Computed values

When SiH3F adsorbed on Si/Ti-terminated C54-TiSi2(131) (axes a < b < c) is calculated with rev-vdW-DF2, the shortest Si–Ti bond length between adsorbate and surface is 2.62 Å, the shortest Si-Si bond length at the adsorbate/surface interface is 2.84 Å, the shortest H–Ti bond length between adsorbate and surface is 1.83 Å, the internal F-Si bond length of the adsorbate is 1.64 Å and the longest Si–H bond in the adsorbed species is 1.66 Å.